- ZnHgSe2 (P-4m2), neutral Hg antisite on the Se site (Hg_Se), pure-element reservoirs, 32-atom supercell: HSE06 ΔEf 2.62 eV
- Zn2Sr2As3 (C2/m), Cd-for-Zn substitution (Cd_Zn) (site 1 of 2), 1 in every 12 substituted: PBEsol ΔE_sub 0.18 eV
- CuIr3 (C2/m), neutral Cu vacancy defect (Vac_Cu), 36-atom supercell: BEEF-vdW electronic DOS in a window of about ±0.4 eV centered on the Fermi energy 0.965 states/eV per atom
- PtNi4CuAl6 (P4mm), neutral Al-on-Ni antisite (site 1 of 4), 24-atom cell: r2SCAN (remark: doubtful: the result may have an error that comes from the set-up or the analysis) mean radial displacement of the defect's first coordination shell (positive outward) 0.043 angstrom
- Rh2CuGe (Fm-3m), Ru substituting for Rh, 1 in 16: r2SCAN (remark: doubtful) ΔE_sub 0.73 eV
- MnCo2Ge (I4/mmm): SevenNet-0 (machine-learned potential) bulk modulus B0 176 GPa
- Al3CoRu2 (I4/mmm), Fe-for-Co substitution (Fe_Co), doped with 25% iron: r2SCAN spin polarisation near the Fermi level -12.61 %, net spin magnetization integrated over the cell 3.189 μB, largest local spin magnetic moment μ_spin 2.847 μB
- RuTiSi (P-62m): SCAN calculated VBM–CBM gap 0.00 eV
- zinc-blende SiGe, H-for-Ge substitution (H_Ge), 1 in every 27 substituted: LDA (remark: doubtful: it includes the strain energy of another functional's geometry) ΔE_sub 2.43 eV
- AlW2NbN4 (P3m1), (11-20) surface, 7.5 Å slab: r²SCAN+SOC electronic DOS in a window of about ±0.2 eV centered on the Fermi energy 0.181 states/eV per atom
- Sn2Pb2S3Te (P-1), (100) surface, 13.8 Å slab: HSE06 (remark: doubtful: the cells may differ in a second way, such as a distortion that only some of them made, so their differences needn't come from the stated change) ionisation energy 5.29 eV
- NbTiO4 (Cm), neutral O vacancy defect (Vac_O) (site 7 of 9), 36-atom supercell: PBEsol electronic DOS in a window of about ±0.4 eV centered on the Fermi energy 0.490 states/eV per atom
- Fe5Ge3 (P6_3/mcm), Al-for-Fe substitution (Al_Fe) (8-fold site), 1 in every 20 substituted: r2SCAN ΔE_sub 0.68 eV
- CoAgRb2Cl6 (P-3m1), (10-10) surface, 17.8 Å slab: N12-SX calculated VBM–CBM gap 2.71 eV
- Ni5Zn2As (I4/mmm), (100) surface, 7.2 Å film: LDA WF 4.87 eV
- IrSb (P6_3/mmc), Ru-for-Ir substitution (Ru_Ir), 1 in every 24 substituted: r²SCAN+SOC (remark: doubtful: it includes the strain energy of another functional's geometry) ΔE_sub 0.17 eV